Simulation summary

Formula  Symmetry  Case  Method  Theoretical Eg [eV]
tetragonal Fe4Pd5  I4/mmm  (100) slab, 8.0 Å thick film  optB88-vdW  0.0